{"formula": "palladium in place of an titanium atom in amorphous Ti42Si8N50", "case": "site average", "xc": "r²SCAN", "remark": "not checked against measurements; a learned potential made the glass; sites were chosen for an easy hop of the host's atom", "migration barrier into a neighboring Ti vacancy [eV]": 0.49}